{"compound": "β-Si₃N₄ (0001) slab with 6.0 surface NH₂ and 6.0 surface NH per square nanometer", "system": "etch step (*N)2(*NH)SiF + HF(g) + H2O(g) → (*N)2SiF2···*NH2 + H2O(g) (HF adding across the Si-N back bond (to *NH), with H2O as the proton's relay), 1.50 nm² cell", "method": "r²SCAN+rVV10", "remark": "not checked against measurements", "co-adsorption energy of both molecules before reaction (negative if bound) [eV]": -1.44, "energy of the separated products relative to the separated reactants [eV]": 0.07, "energy change from the separated reactants to the products as adsorbed, desorption not included [eV]": -0.57, "energy change on desorption of the gaseous product [eV]": 0.64}